DFT results

the reaction Mo(CH2CHCHCH2)3(g) + 3/2 (CH3)3CNH2(g) → Mo(s) + 3/2 CH3C(CH2)CH3(g) + 3 CH3CHCH2(g) + 3/2 CH3CN(g) by r²SCAN+rVV10//rev-vdW-DF2 (remark: this method missed its lab check, putting depositions too far uphill) -> ΔE_elec of reaction 0.94 eV, thermodynamic driving force as ΔG of reaction at 200 °C, each gas at 1 bar -2.65 eV, thermodynamic driving force as ΔG of reaction at 300 °C, each gas at 1 bar -3.33 eV, thermodynamic driving force as ΔG of reaction at 400 °C, each gas at 1 bar -4.01 eV
the reaction Ru(PF3)5(g) + 5 (CH3)2NNH2(g) → Ru(s) + 10 HCN(g) + 5 PH3(g) + 15 HF(g) by optB88-vdW//rev-vdW-DF2 (remark: this method missed its lab check, putting depositions too far uphill) -> ΔE_elec of reaction 24.10 eV, thermodynamic driving force as ΔG of reaction at 200 °C, each gas at 1 bar 3.67 eV, thermodynamic driving force as ΔG of reaction at 300 °C, each gas at 1 bar 0.01 eV, thermodynamic driving force as ΔG of reaction at 400 °C, each gas at 1 bar -3.66 eV